DFT results

According to mBEEF, BaRhIrSn2 in I-4m2 (+2.4% biaxial strain in the (100) plane, other dimensions held) has a theoretical bandgap energy of 0.00 eV.
According to DFT (PBEsol), AlAg₂NaCl₆ in R3, No. 146 has an electron effective mass m* of 0.33 m_e.